DFT results

- ordered In0.5Al0.5Sb (R3m), -2% biaxial strain in the (0001) plane: r²SCAN lattice constant a 4.411 Å, lattice constant c 22.32 Å, density 5.104 g/cm³, mean distance to the nearest neighbour 2.697 Å, shortest distance from Al to its first shell of neighbours 2.665 Å, longest distance from Al to its first shell of neighbours 2.688 Å
- C22H14N2O2S (C2/c), +1.6% biaxial strain in the (100) plane, other dimensions held: r²SCAN+D3(BJ) (remark: doubtful) hole mass (harmonic mean over directions) 7.314 m_e
- TaMoWReSe8 (Pmm2): vdW-DF energy of formation -0.5 eV per atom
- InFeGaF6 (C2), spins parallel: PBEsol+U (remark: doubtful: the cell isn't fully relaxed) volume 16 Å³ per atom
- alpha-hafnium metal: WC (remark: doubtful: it includes the strain energy of another functional's geometry) energy relative to the R-3m structure -35.15 meV/atom
- YZnAl (P63/mmc), on the lattice of YZnSn: HSE06 density of states within about 0.4 eV of the Fermi level 0.509 states/eV per atom
- Y2Ag2MgGa2 (P-1), P-1 order: PET-OMat-S (machine-learned potential) bulk modulus 68 GPa
- Cr2Co3 (I4/mmm), at 10 GPa: r²SCAN (remark: doubtful) net moment 0.5 μB per atom
- MgCdZn4Se6 (P3m1): PBEsol hole mass (harmonic mean over directions) 0.342 m_e
- HfTiNi (Pnma): SevenNet-l3i5 (machine-learned potential) (remark: without LO-TO splitting) top optical phonon 238 cm⁻¹
- Nb2Co3Zn2 (R-3m), spins ferromagnetic: LDA (remark: doubtful: it includes the strain energy of another functional's geometry) energy of formation -0.2 eV per atom
- CrMo2Mn6Si3 (C2/m): HISS density of states within about 0.4 eV of the Fermi level 0.108 states/eV per atom